Calculated properties

Formula & System & Functional & Remark & Result \\
\hline
NiCl adsorbed on Al/Ni-terminated NiAl(110) precovered with 7.5 CH3 per nm² & 0.94 nm² cell & rev-vdW-DF2 & this method missed its lab check on clean surfaces; the layer rearranges into a lower form than its reference; an adsorbed state may be short-lived & ΔE$_{f}$ (vs. Ni(s), HCl(g), H$_{2}$(g)) -0.53 eV; adsorption energy relative to that on the clean surface (positive = destabilized) -0.05 eV \\
a Ga vacancy near the interface of HfO2 on GaN(0001) & 6.1 Å into the GaN from interface 1, the Ga face, (0001), of GaN against HfO2, at a site bonded to 4 N, Fermi level at the VBM of GaN, against α-Ga & HISS & one site in one model; the defect moves or rebonds away from this site; a hybrid's energy for a metal is a doubtful reference; not checked against measurements & formation energy of the defect with charge q = +3 3.99 eV; formation energy of the defect with charge q = +2 5.85 eV \\